Computed values

Task: estimate the derived from the RPA on the volume (on r²SCAN's orbitals) result for AlSbO4·H2O (space group P-1).
Answer: theoretical density from the RPA equilibrium volume 4.126 g/cc

Q: What does derived from the RPA on the volume (on r²SCAN's orbitals) give for BaInAlTe4 (space group P4/nbm)?
A: The theoretical density from the RPA equilibrium volume is 5.09 g/cc.

Q: What does derived from the RPA on the volume (on r²SCAN's orbitals) give for Be1 Cu2 I4 (space group I-42m)?
A: The theoretical density from the RPA equilibrium volume is 5.257 g/cc.

Q: What does derived from the RPA on the volume (on r²SCAN's orbitals) give for davidlloydite (Zn3(AsO4)2·4H2O)?
A: The theoretical density from the RPA equilibrium volume is 3.722 g/cc.

Q: What does derived from the RPA on the volume (on r²SCAN's orbitals) give for Al1 La1 Si2 (space group P-3m1)?
A: The theoretical density from the RPA equilibrium volume is 4.276 g/cc.

Task: estimate the derived from the RPA on the volume (on r²SCAN's orbitals) result for In1 O3 Sc1 (space group R-3).
Answer: theoretical density from the RPA equilibrium volume 5.66 g/cc

Task: estimate the derived from the RPA on the volume (on r²SCAN's orbitals) result for Ag1 Cd2 In1 Se4 (space group I-42m).
Answer: theoretical density from the RPA equilibrium volume 5.65 g/cc

Q: What does derived from the RPA on the volume (on r²SCAN's orbitals) give for Co1 Ti1 Zr1 (space group Imma)?
A: The theoretical density from the RPA equilibrium volume is 6.72 g/cc.

Q: What does derived from the RPA on the volume (on r²SCAN's orbitals) give for KSbS2 (space group C2/c)?
A: The theoretical density from the RPA equilibrium volume is 3.27 g/cc.
As measured, it has a density of 3.26 g/cm³ (monoclinic, X-ray density).

Q: What does derived from the RPA on the volume (on r²SCAN's orbitals) give for Ba2 O3 Zn1 (space group Pnma)?
A: The theoretical density from the RPA equilibrium volume is 6.28 g/cc.

Task: estimate the derived from the RPA on the volume (on r²SCAN's orbitals) result for Ag1 Ba2 O3 (space group Immm).
Answer: theoretical density from the RPA equilibrium volume 6.58 g/cc

Q: What does derived from the RPA on the volume (on r²SCAN's orbitals) give for Al2 O4 Sn1 (space group Ama2)?
A: The theoretical density from the RPA equilibrium volume is 3.98 g/cc.